Calculated properties

At the PBEsol ΔSCF on r2SCAN+rVV10 geometries level, a surface Co atom (bonded to 9 Co, and to S of the adsorbate; 0.1 Å above the adsorbate-free surface's top heavy atom; one of 2 alike) beside intact adsorbed H2S on pristine cobalt (0001) substrate (coverage = 1.19/nm2) (remark: at best metastable, as a reacted form is lower; about the mean of a spin-split line) shows a Co 2p3/2 core-level shift with respect to the substrate line of -0.14 eV.